Calculated properties

α-quartz SiO2, hydrogen–fluorine complex (H_i–F_i), charge +1, spin 1/2, about C1 symmetry, nucleus: O with 2 Si at 1.69 to 1.81 Å, with the most spin by PBEsol on HSE06 geometries (remark: HSE06, which gave the structure, may spread the hole too far) -> ¹⁷O isotropic hyperfine coupling constant -26.6 MHz, A_dip(¹⁷O) (A∥ = A_iso + 2A_dip) -97.4 MHz, electric quadrupole interaction constant eQV_zz/h of O-17 -8.45 MHz, Voronoi atomic spin population ρ 0.613 electrons
monoclinic HfO2 [P21/c], Si on Hf's site next to interstitial O, charge +1, spin 1/2, about C1 symmetry, nucleus: O with 1 Si at 1.77 Å and 2 Hf at 2.08 to 2.18 Å, 2.28 Å from the atom with the most spin by DD-PBE0 on HSE06 geometries -> ¹⁷O isotropic hyperfine coupling constant -15.8 MHz, A_dip(¹⁷O) (A∥ = A_iso + 2A_dip) -15.2 MHz, electric quadrupole interaction constant eQV_zz/h of O-17 -3.13 MHz, Voronoi atomic spin population ρ 0.087 electrons
alpha-Al2O3, substitutional zinc impurity at the aluminum site (ZnAl), charge 0, spin 1/2, about C1 symmetry, nucleus: O with 3 Al at 1.89 to 1.99 Å and 1 Zn at 2.08 Å, with the most spin by PBEsol on HSE06 geometries (remark: not a gapped ground state in this method) -> ¹⁷O isotropic hyperfine coupling constant -19.7 MHz, A_dip(¹⁷O) (A∥ = A_iso + 2A_dip) -35.2 MHz, electric quadrupole interaction constant eQV_zz/h of O-17 -3.60 MHz, Voronoi atomic spin population ρ 0.222 electrons